Calculated properties

With r2SCAN with HSE06 band edges, we obtain for barium-site lanthanum in barium hexafluoroplumbate (BaPbF<sub>6</sub>) in R-3, rhombohedral (Δμ at the growth limit of lowest defect ΔH<sub>f</sub>) a formation energy in the +1 charge state with the Fermi level at the valence band maximum of -2.41 eV and a formation energy in the -1 charge state with the Fermi level at the valence band maximum of 6.14 eV.